Task: estimate the r2SCAN meta-GGA result for Pb2S5Se2Zn5 in R3m (on the lattice of Cd2Zn5S5Se2).
Answer: directionally averaged hole effective mass (harmonic mean) 0.705 mₑ

Task: estimate the r2SCAN meta-GGA result for Ca5Se6Sr in C2/m.
Answer: directionally averaged hole effective mass (harmonic mean) 0.435 mₑ